HI adsorbed on Si(100)-(2×1), with one H on each dimer atom (coverage 0.85 per nm², intact) was studied in r²SCAN+rVV10, where its surface deformation energy equals 0.00 eV, its deformation energy of the adsorbate equals 0.00 eV, its interaction energy of the deformed adsorbate and surface equals -0.16 eV, its adsorption energy contribution from nonlocal vdW correlation equals -0.13 eV, its change in zero-point energy upon adsorption equals 0.01 eV and its highest harmonic wavenumber of the adsorbate equals 2284 cm-1.
Within r²SCAN+rVV10, AlMe3 adsorbed on chlorinated α-Al2O3(0001), with 5.1 terminal Cl and 5.1 bridging OH per nm² (undissociated, 0.73 molecules/nm²) (remark: at best metastable, as a reacted form is lower in r2SCAN+rVV10) is found to have a surface deformation energy of 0.37 eV, a deformation energy of the adsorbate of 0.15 eV, an interaction energy of the deformed adsorbate and surface of -1.06 eV and an adsorption energy contribution from nonlocal vdW correlation of -0.37 eV.
SiF4/H(1 ML, fcc)/Ru(0001) (undissociated, 0.99 molecules/nm²) was studied in r²SCAN+rVV10, where its surface deformation energy equals 0.00 eV, its deformation energy of the adsorbate equals 0.00 eV, its interaction energy of the deformed adsorbate and surface equals -0.28 eV, its adsorption energy contribution from nonlocal vdW correlation equals -0.21 eV, its change in zero-point energy upon adsorption equals 0.01 eV and its highest harmonic wavenumber of the adsorbate equals 1024 cm-1.
ZrCl4 adsorbed on α-cristobalite SiO2(101) with 2.4 OSiMe3 and 2.4 OH per nm² (coverage 0.61 per nm², intact) was studied in r²SCAN+rVV10 (remark: distant slab atoms move, so it may depend on the cell's size; one of several forms of this termination), where its surface deformation energy equals 0.53 eV, its deformation energy of the adsorbate equals 0.60 eV, its interaction energy of the deformed adsorbate and surface equals -2.12 eV, its adsorption energy contribution from nonlocal vdW correlation equals -0.68 eV, its change in zero-point energy upon adsorption equals 0.03 eV and its highest harmonic wavenumber of the adsorbate equals 410 cm-1.
O3/fluorinated m-ZrO2(-111) (18.0 F nm⁻²) (undissociated, 0.75 molecules/nm²) was studied in r²SCAN+rVV10 (remark: the surface is metastable, as it has a lower form), where its surface deformation energy equals 0.14 eV, its deformation energy of the adsorbate equals 0.01 eV, its interaction energy of the deformed adsorbate and surface equals -0.67 eV, its adsorption energy contribution from nonlocal vdW correlation equals -0.22 eV, its change in zero-point energy upon adsorption equals 0.05 eV and its highest harmonic wavenumber of the adsorbate equals 1264 cm-1.
Within r²SCAN+rVV10, WCl5 on the (001) face of fluorinated monoclinic HfO2 with 7.6 bridging F/nm² (undissociated, 0.95 molecules/nm²) (remark: one of several forms of this termination; the surface is metastable, as it has a lower form) is found to have a surface deformation energy of 2.05 eV, a deformation energy of the adsorbate of 2.24 eV, an interaction energy of the deformed adsorbate and surface of -6.14 eV, an adsorption energy contribution from nonlocal vdW correlation of -0.66 eV, a change in zero-point energy upon adsorption of 0.04 eV and a highest harmonic wavenumber of the adsorbate of 406 cm-1.
NH2 on TiN(111) with θ(O) = 1 ML in the next N lattice positions and θ(H) = 1/3 ML on top of the O (undissociated, 1.08 molecules/nm²) was studied in r²SCAN+rVV10 (remark: an idealized termination; at best metastable, as a reacted form is lower in r2SCAN+rVV10; a bond of the surface opens), where its surface deformation energy equals 2.63 eV, its deformation energy of the adsorbate equals 0.04 eV, its interaction energy of the deformed adsorbate and surface equals -4.71 eV, its adsorption energy contribution from nonlocal vdW correlation equals 0.00 eV, its change in zero-point energy upon adsorption equals 0.15 eV and its highest harmonic wavenumber of the adsorbate equals 3623 cm-1.
Within r²SCAN+rVV10, the SiH2Cl2 adsorption complex on clean Cu(100) (undissociated, 0.99 molecules/nm²) (remark: at best metastable, as a reacted form is lower in r2SCAN+rVV10) is found to have a surface deformation energy of 0.11 eV, a deformation energy of the adsorbate of 2.63 eV, an interaction energy of the deformed adsorbate and surface of -3.76 eV, an adsorption energy contribution from nonlocal vdW correlation of -0.42 eV, a change in zero-point energy upon adsorption of -0.06 eV and a highest harmonic wavenumber of the adsorbate of 1517 cm-1.
Within r²SCAN+rVV10, pyridine adsorbed on AlN(0001), with NH2 on three in four of the top Al atoms and NH3 on the rest (coverage 1.00 per nm², intact) (remark: the slab has an unscreened polarization field) is found to have a surface deformation energy of 0.01 eV, a deformation energy of the adsorbate of 0.00 eV, an interaction energy of the deformed adsorbate and surface of -0.53 eV and an adsorption energy contribution from nonlocal vdW correlation of -0.30 eV.
adsorbed SO2 on hydroxylated anatase-TiO2(001), 4.7 terminal OH/nm² (undissociated, 0.78 molecules/nm²) was studied in r²SCAN+rVV10 (remark: the real surface's reconstruction is left out), where its surface deformation energy equals 0.06 eV, its deformation energy of the adsorbate equals 0.00 eV, its interaction energy of the deformed adsorbate and surface equals -0.59 eV, its adsorption energy contribution from nonlocal vdW correlation equals -0.20 eV, its change in zero-point energy upon adsorption equals 0.03 eV and its highest harmonic wavenumber of the adsorbate equals 1334 cm-1.
SiH3 on clean Ge(100)-p(2×2) with buckled dimers (undissociated, 0.78 molecules/nm²) was studied in r²SCAN+rVV10, where its surface deformation energy equals 0.65 eV, its deformation energy of the adsorbate equals 0.01 eV, its interaction energy of the deformed adsorbate and surface equals -3.05 eV, its adsorption energy contribution from nonlocal vdW correlation equals -0.14 eV, its change in zero-point energy upon adsorption equals 0.09 eV and its highest harmonic wavenumber of the adsorbate equals 2217 cm-1.
Within r²SCAN+rVV10, ZnEt2 adsorbed on hydroxylated wurtzite ZnO(0001), with 5.6 bridging OH per nm² (undissociated, 0.92 molecules/nm²) (remark: the slab has an unscreened polarization field; at best metastable, as a reacted form is lower in r2SCAN+rVV10; a bond of the surface opens) is found to have a surface deformation energy of 1.58 eV, a deformation energy of the adsorbate of 1.43 eV, an interaction energy of the deformed adsorbate and surface of -4.60 eV and an adsorption energy contribution from nonlocal vdW correlation of -0.53 eV.
Within r²SCAN+rVV10, EtSH adsorbed on β-Si3N4(0001) with 6.0 F and 6.0 NH per nm² (undissociated, 0.67 molecules/nm²) is found to have a surface deformation energy of 0.03 eV, a deformation energy of the adsorbate of 0.00 eV, an interaction energy of the deformed adsorbate and surface of -0.50 eV and an adsorption energy contribution from nonlocal vdW correlation of -0.22 eV.
Within r²SCAN+rVV10, acetic acid adsorbed on a free monolayer of MoS2, with one top S in 16 missing (undissociated, 0.72 molecules/nm²) is found to have a surface deformation energy of 0.00 eV, a deformation energy of the adsorbate of 0.01 eV, an interaction energy of the deformed adsorbate and surface of -0.42 eV and an adsorption energy contribution from nonlocal vdW correlation of -0.24 eV.
CO on Ir(111) with one fcc-hollow O per four surface Ir atoms in a (2×2) arrangement (undissociated, 0.98 molecules/nm²) was studied in r²SCAN+rVV10, where its surface deformation energy equals 0.24 eV, its deformation energy of the adsorbate equals 0.02 eV, its interaction energy of the deformed adsorbate and surface equals -2.65 eV, its adsorption energy contribution from nonlocal vdW correlation equals -0.18 eV, its change in zero-point energy upon adsorption equals 0.09 eV and its highest harmonic wavenumber of the adsorbate equals 2078 cm-1.
Within r²SCAN+rVV10, Ti(OMe)4 adsorbed on bare cubic TaN(100), distorted (undissociated, 0.65 molecules/nm²) (remark: the thin slab distorts; the surface is metastable, as it has a lower form) is found to have a surface deformation energy of 1.15 eV, a deformation energy of the adsorbate of 3.61 eV, an interaction energy of the deformed adsorbate and surface of -10.07 eV and an adsorption energy contribution from nonlocal vdW correlation of -1.01 eV.